Computed values

## amorphous Ga-Zn oxide (Ga:Zn = 2:1), Ga atom (bonded to 4 O; 3.40 Å from the defect) at interstitial H (charge -1; as H on metal; nearest metals Ga at 1.6 Å, Zn at 1.8 Å, Zn at 3.0 Å, Ga at 3.4 Å and Ga at 3.4 Å)
DFT-r2SCAN results
remark: such values missed their lab check; a learned potential made the glass; usually not the lowest form at this charge; the sign means little, as η is near 1
⁷¹Ga quadrupolar coupling constant C_Q: 19.4 MHz
quadrupolar asymmetry parameter η$_Q$: 0.90

## a-Ga-Zn-O (cation ratio Ga:Zn = 5:1), Ga atom (bonded to 4 O at 1.78 to 1.87 Å), defect-free, melt-quenched sample 5
r²SCAN with semicore states results
remark: such values missed their lab check; a learned potential made the glass; the sign means little, as η is near 1
⁷¹Ga quadrupolar coupling constant C_Q: -16.8 MHz